First-principles data

Compound  Case  Method  Remark  Result
non-crystalline In-Ga oxide of metal composition In:Ga = 3:1  O atom (bonded to 2 In and 1 Ga; 3.54 Å from the defect) at interstitial H (charge -1; as a hydroxyl; nearest metals Ga at 2.4 Å, Ga at 2.5 Å, In at 2.7 Å, Ga at 2.8 Å and In at 3.0 Å)  r²SCAN  such values missed their lab check; a learned potential made the glass; it may ionize in a larger cell; metals trap two of the electrons, and in HSE06 such forms are almost never as stable as charge +1; includes a lasting rearrangement of the glass  quadrupole coupling C_Q of ¹⁷O 5.14 MHz; field-gradient asymmetry η 0.39
InGaZnO4 with an amorphous structure  O atom (bonded to 4 In; 2.46 Å from the defect) at an O vacancy (charge 0; the missing O was bonded to 3 In and 1 Zn; nearest metals In at 1.3 Å, In at 2.1 Å, Zn at 2.2 Å, In at 2.9 Å and Ga at 3.0 Å)  LAK on r2SCAN geometries  such values missed their lab check; a learned potential made the glass  quadrupole coupling C_Q of ¹⁷O -1.98 MHz
amorphous In-Ga oxide (In:Ga = 1:1)  O atom (bonded to 3 In and 1 Ga; 2.59 Å from the defect) at interstitial H (charge -1; as a hydroxyl; nearest metals Ga at 2.3 Å, In at 2.5 Å, In at 2.7 Å, In at 2.7 Å and In at 2.9 Å)  LAK on r2SCAN geometries  such values missed their lab check; a learned potential made the glass; metals trap two of the electrons, and in HSE06 such forms are almost never as stable as charge +1  quadrupole coupling C_Q of ¹⁷O 4.41 MHz
non-crystalline In-Zn oxide of metal composition In:Zn = 1:1  O atom (bonded to 1 In and 3 Zn at 2.00 to 2.08 Å), defect-free, melt-quenched sample 4  HSE06 on r2SCAN geometries  such values missed their lab check; a learned potential made the glass  quadrupole coupling C_Q of ¹⁷O 3.58 MHz
amorphous In-Zn oxide (In:Zn = 1:2)  O atom (bonded to 3 In and 2 Zn; 2.98 Å from the defect) at interstitial H (charge -1; as a hydroxyl; nearest metals Zn at 2.4 Å, Zn at 2.5 Å, In at 2.6 Å, In at 2.6 Å and In at 2.8 Å)  r²SCAN  such values missed their lab check; a learned potential made the glass; it may ionize in a larger cell; metals trap two of the electrons, and in HSE06 such forms are almost never as stable as charge +1; includes a lasting rearrangement of the glass  quadrupole coupling C_Q of ¹⁷O -2.03 MHz; field-gradient asymmetry η 0.37
amorphous In-Ga-Zn oxide (In:Ga:Zn = 5:1:3)  O atom (bonded to 1 In and 3 Zn; 3.10 Å from the defect) at an O vacancy holding two H (charge +2; as one H on metal and a hydroxyl; the missing O was bonded to 3 In and 1 Ga; nearest metals Ga at 1.8 Å, In at 2.3 Å, In at 2.3 Å, In at 2.3 Å and In at 3.5 Å)  HSE06 on r2SCAN geometries  such values missed their lab check; a learned potential made the glass  quadrupole coupling C_Q of ¹⁷O 3.21 MHz
In-Ga-Zn oxide (amorphous, 4:2:3 metal atomic ratio)  O atom (bonded to 3 In and 1 Zn; to 3 In without the defect; 3.03 Å from the defect) at an O vacancy holding one H (charge -1; as H on metal; the missing O was bonded to 1 In, 1 Ga and 2 Zn; nearest metals Zn at 1.6 Å, In at 2.0 Å, In at 2.2 Å, Zn at 2.3 Å and Ga at 3.0 Å)  HSE06 on r2SCAN geometries  such values missed their lab check; a learned potential made the glass; it may ionize in a larger cell; metals trap two of the electrons, and in HSE06 such forms are almost never as stable as charge +1  quadrupole coupling C_Q of ¹⁷O 3.87 MHz
non-crystalline In-Zn oxide of metal composition In:Zn = 1:5  O atom (bonded to 2 In and 2 Zn at 2.08 to 2.21 Å), defect-free, melt-quenched sample 1  r2SCAN with semicore states  such values missed their lab check; a learned potential made the glass  quadrupole coupling C_Q of ¹⁷O 3.39 MHz
In-Ga-Zn oxide (amorphous, 2:2:1 metal atomic ratio)  O atom (bonded to 3 Ga; 3.27 Å from the defect) at interstitial H (charge +1; as a hydroxyl; nearest metals Ga at 2.4 Å, Zn at 2.6 Å, In at 2.7 Å, Ga at 2.8 Å and In at 2.9 Å)  HSE06 on r2SCAN geometries  such values missed their lab check; a learned potential made the glass  quadrupole coupling C_Q of ¹⁷O 4.97 MHz
In-Ga-Zn oxide (amorphous, 1:1:4 metal atomic ratio)  O atom (bonded to 1 In, 1 Ga and 1 Zn at 1.84 to 2.13 Å), defect-free, melt-quenched sample 4  HSE06 on r2SCAN geometries  such values missed their lab check; a learned potential made the glass  quadrupole coupling C_Q of ¹⁷O 5.45 MHz
In-Ga-Zn oxide (amorphous, 1:3:2 metal atomic ratio)  O atom (bonded to 1 In, 1 Ga and 2 Zn; 2.46 Å from the defect) at an O vacancy holding one H (charge +1; as H on metal; the missing O was bonded to 3 Ga and 1 Zn; nearest metals Ga at 1.8 Å, Ga at 2.2 Å, Ga at 2.3 Å, Zn at 2.3 Å and Ga at 2.9 Å)  r²SCAN  such values missed their lab check; a learned potential made the glass; the sign means little, as η is near 1  quadrupole coupling C_Q of ¹⁷O -1.95 MHz; field-gradient asymmetry η 1
amorphous In-Ga-Zn oxide (In:Ga:Zn = 2:1:1)  O atom (bonded to 3 In and 1 Zn; 2.90 Å from the defect) at interstitial H (charge -1; as H on metal; nearest metals Zn at 1.6 Å, In at 1.8 Å, In at 3.2 Å, In at 3.4 Å and Ga at 3.5 Å)  HSE06 on r2SCAN geometries  such values missed their lab check; a learned potential made the glass; usually not the lowest form at this charge; includes a lasting rearrangement of the glass  quadrupole coupling C_Q of ¹⁷O -2.17 MHz
In-Ga-Zn oxide (amorphous, 2:1:2 metal atomic ratio)  O atom (neighbours Ga at 1.87 Å (which has 4 O), Ga at 1.88 Å (4 O), Zn at 2.16 Å (5 O); 1.51 Å from the defect) at an O vacancy (charge +2; the missing O was bonded to 2 In, 1 Ga and 1 Zn; nearest metals Zn at 1.9 Å, Ga at 2.0 Å, In at 2.4 Å, In at 2.6 Å and Ga at 3.3 Å)  HSE06 on r2SCAN geometries  such values missed their lab check; a learned potential made the glass  quadrupole coupling C_Q of ¹⁷O 5.70 MHz; field-gradient asymmetry η 0.59
amorphous In-Ga-Zn oxide (In:Ga:Zn = 10:1:1)  O atom (bonded to 2 In and 1 Zn; 2.84 Å from the defect) at interstitial H (charge -1; as H on metal; nearest metals In at 1.8 Å, In at 1.9 Å, Ga at 3.1 Å, Ga at 3.3 Å and In at 3.3 Å)  HSE06 on r2SCAN geometries  such values missed their lab check; a learned potential made the glass; usually not the lowest form at this charge; includes a lasting rearrangement of the glass  quadrupole coupling C_Q of ¹⁷O 5.52 MHz
In-Ga-Zn oxide (amorphous, 1:2:1 metal atomic ratio)  O atom (bonded to 1 In, 1 Ga and 1 Zn; 2.98 Å from the defect) at an O vacancy (charge +2; the missing O was bonded to 2 Ga and 1 Zn; nearest metals Zn at 2.2 Å, Ga at 2.3 Å, Ga at 2.6 Å, Zn at 3.3 Å and Zn at 3.5 Å)  r²SCAN  such values missed their lab check; a learned potential made the glass  quadrupole coupling C_Q of ¹⁷O -4.22 MHz; field-gradient asymmetry η 0.77
Ga2O3 with an amorphous structure  O atom (bonded to 3 Ga at 1.83 to 1.89 Å), defect-free, melt-quenched sample 4  r2SCAN with semicore states  such values missed their lab check; a learned potential made the glass  quadrupole coupling C_Q of ¹⁷O 6.59 MHz